Calculated properties

Al<sub>5</sub>CoCr [P4/mmm, #123], point defect Cr<sub>Co</sub><sup>0</sup>, 28-site supercell, all Δμ = 0 relative to the elemental phases by LDA (remark: doubtful: it includes the strain energy of another functional's geometry) => E<sub>form</sub> 2.1 eV
AgLa<sub>2</sub>Pd<sub>4</sub>Sb<sub>3</sub> [P-4m2, #115], point defect V<sub>Sb</sub><sup>0</sup> (5-fold site), 30-site supercell, all Δμ = 0 relative to the elemental phases by r²SCAN => E<sub>form</sub> 2.3 eV
GaMgSc [P31m, #157], point defect V<sub>Ga</sub><sup>0</sup> (next to 6 Mg and 3 Sc), 27-site supercell, all Δμ = 0 relative to the elemental phases by HSE (remark: doubtful: it includes the strain energy of another functional's geometry) => E<sub>form</sub> 2.0 eV
AuIn<sub>2</sub>SbSn<sub>2</sub> [R-3m, #166], point defect V<sub>In</sub><sup>0</sup>, 24-site supercell, all Δμ = 0 relative to the elemental phases by GGA-PBEsol (remark: doubtful) => E<sub>form</sub> 0.6 eV
CaCoAsO4F [C2/c], neutral Ca vacancy, 32-atom cell, from the pure elements by GGA-PBEsol => E<sub>form</sub> 6.5 eV
Mg3Cd3Zn2S8 [P-4], neutral Zn vacancy (site 2 of 2), 32-atom cell, from the pure elements by GGA-PBEsol (remark: doubtful) => E<sub>form</sub> 4.7 eV
Hf<sub>2</sub>SSe<sub>7</sub>Ta<sub>2</sub> [P3m1, #156], point defect Ta<sub>i</sub><sup>0</sup>, 36-site supercell, all Δμ = 0 relative to the elemental phases by optB86b-vdW (remark: doubtful: it includes the strain energy of another functional's geometry) => E<sub>form</sub> 0.8 eV
HfNi<sub>8</sub>Y<sub>3</sub> [R3m, #160], point defect V<sub>Y</sub><sup>0</sup> (next to 12 Ni and 4 Y), 36-site supercell, all Δμ = 0 relative to the elemental phases by r²SCAN => E<sub>form</sub> -0.2 eV
ordered In<sub>0.2</sub>Al<sub>0.8</sub>P [I-4m2, #119], point defect V<sub>In</sub><sup>0</sup>, 50-site supercell, all Δμ = 0 relative to the elemental phases by HSE (remark: doubtful: it includes the strain energy of another functional's geometry) => E<sub>form</sub> 4.8 eV
Ba<sub>2</sub>Ga<sub>4</sub>MgZn<sub>3</sub> [P-4m2, #115], point defect V<sub>Zn</sub><sup>0</sup> (5-fold site), 30-site supercell, all Δμ = 0 relative to the elemental phases by HSE (remark: doubtful: it includes the strain energy of another functional's geometry) => E<sub>form</sub> 1.2 eV
Ru2PtCuAl2 [Cmmm], neutral Ru-on-Cu antisite, 24-atom cell, from the pure elements by r²SCAN+SOC (remark: doubtful: it includes the strain energy of another functional's geometry) => E<sub>form</sub> 0.5 eV
Ag5Se [P-62m], neutral Ag vacancy (next to 9 Ag and 3 Se), 36-atom cell, Ag-rich by GGA-PBEsol (remark: doubtful) => E<sub>form</sub> 0.3 eV
FePd<sub>2</sub>Pt [P4/mmm, #123], point defect V<sub>Pt</sub><sup>0</sup>, 32-site supercell, all Δμ = 0 relative to the elemental phases by GGA-PBEsol => E<sub>form</sub> 1.8 eV
GeLaZr [P4/nmm, #129], point defect V<sub>Ge</sub><sup>0</sup>, 24-site supercell, all Δμ = 0 relative to the elemental phases by r²SCAN => E<sub>form</sub> 3.5 eV
ScSiZr [P-62m, #189], point defect Sc<sub>Si</sub><sup>0</sup> (next to 6 Sc and 3 Zr), 27-site supercell, all Δμ = 0 relative to the elemental phases by LDA (remark: doubtful: it includes the strain energy of another functional's geometry) => E<sub>form</sub> 3.1 eV
C<sub>3</sub>PZr<sub>4</sub> [P6<sub>3</sub>/mmc, #194], point defect V<sub>C</sub><sup>0</sup> (site 1 of 2), 48-site supercell, all Δμ = 0 relative to the elemental phases by GGA-PBEsol => E<sub>form</sub> 1.5 eV
KO<sub>3</sub>Ta [C2/m, #12], point defect V<sub>K</sub><sup>0</sup>, 30-site supercell, all Δμ = 0 relative to the elemental phases by GGA-PBEsol => E<sub>form</sub> 4.3 eV
ZrCr6Ge6 [P6/mmm], neutral C interstitial, 39-atom cell, from the pure elements by r²SCAN+rVV10 => E<sub>form</sub> 2.6 eV
CdMg<sub>3</sub>O<sub>8</sub>Zn<sub>4</sub> [P3m1, #156], point defect V<sub>Mg</sub><sup>0</sup> (site 1 of 3), 48-site supercell, all Δμ = 0 relative to the elemental phases by SevenNet-0 (machine-learned potential) => E<sub>form</sub> 7.2 eV
CaCu4In8 [C2/m], neutral Cu vacancy, 26-atom cell, from the pure elements by r²SCAN => E<sub>form</sub> -0.2 eV
In<sub>8</sub>Sr [I4/mmm, #139], point defect Sr<sub>In</sub><sup>0</sup> (next to 11 In and 1 Sr), supercell size: 27 atoms, chemical potential limit: In-rich by GGA-PBEsol => E<sub>form</sub> 0.6 eV
Zn4SeTe3 [P3m1], neutral Zn vacancy (site 3 of 4), 32-atom cell, from the pure elements by GGA-PBEsol (remark: doubtful) => E<sub>form</sub> 2.0 eV
Al<sub>2</sub>S<sub>4</sub>Sr [Cccm, #66], point defect V<sub>Al</sub><sup>0</sup>, 28-site supercell, all Δμ = 0 relative to the elemental phases by GGA-PBEsol => E<sub>form</sub> 5.4 eV
Ag<sub>5</sub>In<sub>3</sub> [P3m1, #156], point defect V<sub>Ag</sub><sup>0</sup> (site 1 of 5), supercell size: 32 atoms, chemical potential limit: Ag-rich by N12 (remark: doubtful: it includes the strain energy of another functional's geometry) => E<sub>form</sub> 0.8 eV